First-principles data

Formula & Case & Functional & Remark & net growth per cycle (GPC) of Ru at 300 °C [atoms/nm²] \\
\hline
Ru(cymene)(chd)/H₂O thermal ALD process for Ru on Ru(0001) & doses: 10 Pa for 2 s then 100 Pa for 10 s, with 5 s purges, chd: 1,3-cyclohexadiene, cymene: p-cymene & a mean-field microkinetic model on optB88-vdW//rev-vdW-DF2 (worse than guessing on published processes) & this model missed its lab check; the model has no sink for the precursor's carbon, so any that stays limits growth; self-limited growth, with solid C favoured; the cycles swing, perhaps falsely, and their mean is taken & 0.56 \\